Gd2Mo3O12 (P-421m): calculated and measured properties

Lattice constant a. Calculations give 7.411 Å with PBEsol. Measurements give 7.393 Å (HT-form, tetragonal).

Lattice constant c. Calculations give 10.64 Å with PBEsol. In the lab it is 10.67 Å (HT-form, tetragonal).